crystal  space group  theory  crystal density [g/cc]  average nearest-neighbor distance ⟨d_NN⟩ [Å]  lattice parameter along the a axis [Å]  lattice parameter b [Å]  unit-cell parameter c [Å]  avg. NN distance at the Sn site (6 neighbors) [Å]
Sn2SSe  Pmm2  DFT-PBE  5.380  2.855  4.195  5.971  4.294  3.002